First-principles data

tin silicate model compound Si(OH)3-OSn(OH)3 undergoing Si–O cleavage by HF2⁻ in aqueous medium, 3 further explicit waters, etchant at 1 mol/L, associative path; ωB97M-V/SMD//B3LYP-D4 (remark: this method missed its lab check; the metal has fewer neighbors than in many solids, so may react far more easily than its film; the metal may hold too few waters; forms with a further bridge, which can be much lower, were left out); free energy of activation ΔG_act (25 °C, max. rise from reactants or any prior minimum) 43.2 kJ mol⁻¹; log10(k_Eyring/s⁻¹) per bond at 25 °C with 1 mol/L etchant 5.2
OH⁻-induced splitting of In(OH)2(H2O)-NHIn(OH)2(H2O) (InN model cluster) at its In–N bond under aqueous conditions, 3 further explicit waters, etchant at 1 mol/L, hydrolysis; PBE0-D3(BJ)/SMD//B3LYP-D4 (remark: this method missed its lab check; the metal has fewer neighbors than in many solids, so may react far more easily than its film; the metal may hold too few waters; ωB97M-V's barriers on metals are below measured ones; forms with a further bridge, which can be much lower, were left out); free energy of activation ΔG_act (25 °C, max. rise from reactants or any prior minimum) 50.0 kJ mol⁻¹; log10(k_Eyring/s⁻¹) per bond at 25 °C with 1 mol/L etchant 4.0
silicon nitride wet-etch step in which aqueous H3O⁺ breaks the Si-N bond of the model cluster Si(NH2)3-NHSi(OH)3 by acid hydrolysis, 3 further explicit waters, etchant at 1 mol/L, associative path; LC-ωPBE-D3(BJ)/SMD//B3LYP-D4 (remark: this method missed its lab check; probably overstates the barrier, as another protonated group would leave first; ωB97M-V's Si-N barriers are far below those from measured etch rates); free energy of activation ΔG_act (25 °C, max. rise from reactants or any prior minimum) 62.9 kJ mol⁻¹; log10(k_Eyring/s⁻¹) per bond at 25 °C with 1 mol/L etchant 1.8
silicon nitride wet-etch step in which aqueous H3O⁺ breaks the Si-N bond of the model cluster Si(NH2)2F-NHSiH3 by acid hydrolysis, 6 further explicit waters, etchant at 1 mol/L, associative path; PBE0-D3(BJ)/SMD//B3LYP-D4 (remark: this method missed its lab check; probably overstates the barrier, as another protonated group would leave first; ωB97M-V's Si-N barriers are far below those from measured etch rates); free energy of activation ΔG_act (25 °C, max. rise from reactants or any prior minimum) 29.0 kJ mol⁻¹; log10(k_Eyring/s⁻¹) per bond at 25 °C with 1 mol/L etchant 7.7
aqueous oxidation of the Ge-Si bond of GeH2-Si on an edge of a ten-atom cage cut from silicon and capped with H, as on a (100) face, with Si elsewhere (a cluster model of SiGe) by HO2⁻, 3 further explicit waters, etchant at 1 mol/L, multistep oxidation; r2SCAN-D4/SMD//B3LYP-D4 (remark: this method missed its lab check; ωB97M-V's barriers for Ge and SiGe are far above those from measured etch rates); free energy of activation ΔG_act (25 °C, max. rise from reactants or any prior minimum) 35.4 kJ mol⁻¹; log10(k_Eyring/s⁻¹) per bond at 25 °C with 1 mol/L etchant 6.6
aqueous cleavage of the Si-O bond of Si(OSiH3)2(SiH3)-OSiH3 (a cluster model of silicon's native oxide) by HF with H3O⁺, 3 further explicit waters, etchant at 1 mol/L, its parts already together, associative path; PBE0-D3(BJ)/SMD//B3LYP-D4 (remark: this method missed its lab check); free energy of activation ΔG_act (25 °C, max. rise from reactants or any prior minimum) 68.6 kJ mol⁻¹; log10(k_Eyring/s⁻¹) per bond at 25 °C with 1 mol/L pre-associated etchant 0.8
aqueous hydrolysis of the Si-N bond of Si(OH)3-NH2 (Si3N4 cluster model) assisted by F⁻, 3 further explicit waters, etchant at 1 mol/L, an alternative to the lowest path found, associative path; r2SCAN-D4/SMD//B3LYP-D4 (remark: this method missed its lab check; ωB97M-V's Si-N barriers are far below those from measured etch rates); free energy of activation ΔG_act (25 °C, max. rise from reactants or any prior minimum) 37.4 kJ mol⁻¹
F⁻ attack in aqueous solution that breaks the Si–Si bond of SiH2-Si on a (100)-type edge of a ten-atom silicon cage passivated with hydrogen, 3 further explicit waters, etchant at 1 mol/L, an alternative to the lowest path found, direct path with no adduct; ωB97M-V/SMD//B3LYP-D4 (remark: this method missed its lab check; rough, as a constrained structure stands in for a saddle); free energy of activation ΔG_act (25 °C, max. rise from reactants or any prior minimum) 95.4 kJ mol⁻¹